When ScAgS2 [P3m1] is calculated with LDA, the calculated minimum direct band gap is 1.814 eV.